Computed values

compound  case  functional  rise of the fragment of 1 Al and 1 Cl (at 15.17 fs) [Å]  rise of the fragment of 1 Al and 1 Cl (at 31.4 fs) [Å]  rise of the fragment of 1 Al and 1 Cl (at 49.19 fs) [Å]  rise of the fragment of 1 Al and 1 Cl (at 67.57 fs) [Å]  rise of the fragment of 1 Al and 1 Cl (at 93.01 fs) [Å]  rise of the fragment of 1 Al and 1 Cl (at 120.28 fs) [Å]
initially clean Al(100) with 3.1 Cl atoms added per nm²  recoil ejection of AlCl from the surface, kick along the outward normal to the group fragment of 1 Al and 1 Cl as a whole with ligands that it shared with its neighbours, which has 6 Al-Al and 1 Cl-Al bonds to the surface and whose Al lies 3.98 Å below the highest atom, 1.27 nm² cell at 0 K, one trajectory after a recoil of 4.351 eV  r²SCAN molecular dynamics  0.54  1.07  1.57  2.02  2.54  3.01